Calculated properties

AgCuCdSiSe4 [I-4, no. 82], temperature: 300
functional: derived from AMSET without the carriers' screening of phonons (r2SCAN's bands fitted to HSE06's, with spin-orbit coupling), and from the phonons' Boltzmann equation (r2SCAN)
n-type zT_max at 600 K with κ_lat extrapolated from 300 K: 0.459

AgGaSeS [Cc, no. 9]
functional: derived from AMSET without the carriers' screening of phonons (r2SCAN's bands fitted to HSE06's, with spin-orbit coupling), and from the phonons' Boltzmann equation (r2SCAN)
n-type zT_max at 600 K with κ_lat extrapolated from 300 K: 0.54

CdAlSbSe [R3m, no. 160]
functional: derived from AMSET without the carriers' screening of phonons (r2SCAN's bands fitted to HSE06's, with spin-orbit coupling), and from the phonons' Boltzmann equation (r2SCAN+rVV10)
n-type zT_max at 600 K with κ_lat extrapolated from 300 K: 0.098

Cs2PtS2 [Immm, no. 71]
functional: derived from AMSET without the carriers' screening of phonons (r2SCAN's bands fitted to HSE06's, with spin-orbit coupling), and from the phonons' Boltzmann equation (r2SCAN+rVV10)
n-type zT_max at 600 K with κ_lat extrapolated from 300 K: 0.26

Mg5SeS4 [I4/mmm, no. 139]
functional: derived from AMSET without the carriers' screening of phonons (r2SCAN's bands fitted to HSE06's, with spin-orbit coupling), and from the phonons' Boltzmann equation (r2SCAN+rVV10)
n-type zT_max at 600 K with κ_lat extrapolated from 300 K: 0.078

ScInTe3 [R3m, no. 160], temperature: 600, bands: hse06, carriers: electrons, doping: 19
functional: derived from AMSET without the carriers' screening of phonons (r2SCAN's bands fitted to HSE06's, with spin-orbit coupling), and from the phonons' Boltzmann equation (r2SCAN+rVV10)
n-type zT_max at 600 K with κ_lat extrapolated from 300 K: 0.425